Simulation summary

According to RPBE//r²SCAN+rVV10, the removal of one surface atom as WBr4(g) on initially bare W(110), after adsorbing 14.2 Br per nm² (0.85 nm² cell) (remark: not checked against measurements; a rebuilt layer, which a real surface needn't reach; an upper bound) has a ΔE_rem (minimum over sites found, any ligands supplied by the surface) of -1.71 eV. According to r²SCAN+rVV10, the ligand transfer F* + BCl3 → Cl* + BFCl2, which hands Cl to a top La atom (originally bonded to 9 F; already with 1 Cl in place of as many F) on LaF3(0001) (1.33 nm² cell) (remark: not checked against measurements; other bonds change too) has an energy of the separated products relative to the separated reactants of -0.74 eV, an energy of the adsorbed product state with respect to the separated reactants of -1.15 eV and a desorption energy of the gaseous reaction product of 0.41 eV. According to PBEsol, the band of the O-H stretch of weakly hydrogen-bonded OH bonded to Si (one mode per cell) at the reacting site after the step O-H* + SiMe3(NC4H8) → O-SiMe2(NC4H8)* + CH4 on α-cristobalite SiO2(101) with 4.9 single silanols per nm² (1.6 nm² cell) (remark: not checked against measurements; the product may have lower forms; rough, from few k-points) has an IR intensity per cell summed over both in-plane directions of 450 km/mol. At the ωB97M-V//r²SCAN+rVV10 level, Hf(NMe2)4 adsorbed on β-Si3N4(0001) with 6.0 Si-H and 6.0 NH per nm² (molecular adsorption, coverage 0.67 nm⁻²) (remark: not checked against measurements) shows an E_ads (negative for stable adsorption) of -1.02 eV. At the HISS level, a Hf-site vacancy complexed with H at an interstitial site in monoclinic HfO₂ [No. 14] (total magnetization (μB): 0 for q = -1, 1 for q = -2, metastable minimum for q = -2) (remark: a lower electronic state was found; one charge is never the lowest (negative U); one vibration describes it poorly; the host also self-traps holes; from an extrapolated curve; such barriers missed their lab check, and real ones can be far lower) shows a hole capture barrier from Marcus theory (initial charge state -2) of 0.18 eV. At the r2SCAN level, wurtzite AlN with Be on 12.5% of the cation sites and Hf on 12.5% of the cation sites (stress-free, one quasi-random Al36Be6Hf6N48 cell, uniform polarization reversal through the layered hexagonal structure) (remark: not checked against measurements) shows an energy barrier to polarisation reversal, ΔEb of 175.7 meV per formula unit, an energy of the polarization-reversed state with respect to the starting state, for a fixed dopant arrangement of -3.6 meV per formula unit and a Ps along c (ΔP/2) of 121.5 μC/cm². At the LAK on r²SCAN geometries level, an O atom (bonded to 1 Ga and 3 Zn; 2.82 Å from the defect) at an O vacancy holding two H (charge +2; as one H on metal and a hydroxyl; the missing O was bonded to 2 Ga and 1 Zn; nearest metals Ga at 1.7 Å, Zn at 2.0 Å, Ga at 2.9 Å, Zn at 3.0 Å and Ga at 3.3 Å) in gallium zinc oxide (amorphous, 1 Ga per 5 Zn) (remark: such values missed their lab check; a learned potential made the glass) shows a nuclear quadrupole coupling constant C_Q of ¹⁷O of -3.01 MHz. According to ωB97X-D3(BJ), the product complex of the gas-phase protolysis MnCp2 + PH3 → Mn(PH2)Cp + CpH (sextet) (remark: a ground state's spin is unsure) has an entropy change from the isolated reactants at 298 K and 1 bar of -122.4 J/(mol K).